First-principles data

compound, space group, functional, result
Au2ZnSiTe4, I-42m, OFR2, energy of formation -0.1 eV/atom
Nb2GeC MAX phase, P63/mmc, PBEsol+DMFT, largest lasting moment of a d shell in the paramagnet 0.059 μB; largest instantaneous moment of a d shell 1.691 μB; mass enhancement of the quasiparticles 1.059